Computed values

Compound; System; Theory; Remark; net Bader charge of the chlorine atom in the ground state [e]; q_Bader(Cl) with the core hole (hole charge included) [e]; Gain in QTAIM electron population of the adsorbate due to the core hole (exaggerates the charge transfer)
amorphous Al2O3 with 7.2 F per nm²; Cl atom (bonded to Al of the surface) of reacted SiHCl3 (split into Cl2HSi (on O) and Cl (on Al)), coverage 0.90 per nm²; r2SCAN on r2SCAN+rVV10 geometries; "one small patch, and a learned potential made the glass; the surface is metastable, as it has a lower form; other products may be lower"; -0.79; 0.04; 0.15